First-principles data

Task: estimate the HISS+SOC result for N6 Ti2 W3 Zr1 (space group P4/mmm, tetragonal).
Answer: D(E) averaged from about 0.4 eV below to about 0.4 eV above EF 0.377 states/eV per atom

Task: estimate the MACE-MPA-0 (machine-learned potential) result for Zr4C3O (space group Pm-3m).
Answer: Voigt–Reuss–Hill shear modulus 155.3 GPa, Young's modulus (Voigt–Reuss–Hill average) 388.8 GPa, highest zone-center phonon frequency of the computed cell 519.1 1/cm, isotropic Poisson ratio (VRH) 0.252, longitudinal sound velocity vl (polycrystalline) 8.348 km s⁻¹ and speed of sound (shear waves, polycrystal) 4.809 km s⁻¹

Q: What does HSE06 give for Al4 Ba2 Si3 Sn1 (space group P-4m2, tetragonal)?
A: The D(E) averaged from about 0.2 eV below to about 0.2 eV above EF is 0.314 states/eV per atom, the C11 is 61.18 GPa, the C12 is 77.29 GPa, the C13 is 34.08 GPa, the C33 is 117.5 GPa and the C44 is 37.62 GPa.

Q: What does PBEsol+DMFT give for Mo1 Nb1 S1 Se3 (space group P3m1, trigonal)?
A: The largest long-lived d-shell local moment in the paramagnetic state is 0.240 μB, the largest instantaneous d-shell magnetic moment is 1.760 μB and the m*/m_band is 1.148.

Q: What does LDA give for Mg3 O4 Zn1 (space group C2/m, monoclinic) (remark: doubtful: it includes the strain energy of another functional's geometry)?
A: The ΔEf is -2.8 eV/atom.

Task: estimate the PET-OMat-S (machine-learned potential) result for TaBiO5 (space group C2/c).
Answer: Voigt–Reuss–Hill shear modulus 19.72 GPa, Young's modulus (Voigt–Reuss–Hill average) 50.07 GPa, isotropic Poisson ratio (VRH) 0.270, longitudinal sound velocity vl (polycrystalline) 3.167 km s⁻¹, speed of sound (shear waves, polycrystal) 1.778 km s⁻¹ and Debye temperature from elastic wave velocities 225.3 K

Q: What does PBEsol give for Al1 B1 N2 (space group P-4m2, tetragonal) (biaxial ε∥ = +2%, (001) plane)?
A: The average volume per atom is 8 Å³ per atom.

Task: estimate the HSE06 result for ZrWGe2Si2 (space group C2/m).
Answer: calculated bandgap 0.0 eV

Task: estimate the PBEsol result for TlLiCd3O4 (space group Cm).
Answer: ΔEf -1.1 eV/atom

Task: estimate the PBEsol result for Mo1 S6 Se2 Sn3 (space group C2/m, monoclinic).
Answer: B0 35 GPa

Task: estimate the r²SCAN result for Cu2ZnGeTeS3 (space group Cm).
Answer: hole effective mass (harmonic mean over directions) 0.296 m_0, highest zone-center phonon frequency of the computed cell 350.4 1/cm and Cu2ZnGeTe4–Cu2ZnGeS4 mixing energy (I-42m endmembers as reference) 37.74 meV/atom

Task: estimate the optB88-vdW result for Co3Ga2Al (space group P4/mmm).
Answer: D(E) averaged from about 0.2 eV below to about 0.2 eV above EF 0.705 states/eV per atom